At the LAK ΔSCF on r2SCAN geometries level, In-Zn-O in the amorphous phase (In:Zn at. ratio 1:3) (pristine) (remark: such values missed their lab check; a learned potential made the glass) shows an average over 7 quenched samples of the change in the mean O 1s less In 3d binding-energy difference relative to crystalline In<sub>2</sub>O<sub>3</sub> of -0.02 eV, a shift of the mean BE(O 1s) − BE(In 3d) versus crystalline In<sub>2</sub>O<sub>3</sub>, minimum over 7 quenched samples of -0.12 eV, a highest value over 7 quenched samples of the change in the mean O 1s less In 3d binding-energy difference relative to crystalline In<sub>2</sub>O<sub>3</sub> of 0.04 eV, a 1σ spread of the change in the mean binding energy difference (O 1s − In 3d) across 7 quenched samples of 0.05 eV, an average over 7 quenched samples of the change in the mean O 1s less Zn 2p binding-energy difference relative to crystalline ZnO of -0.50 eV and a shift of the mean BE(O 1s) − BE(Zn 2p) versus crystalline ZnO, minimum over 7 quenched samples of -0.60 eV.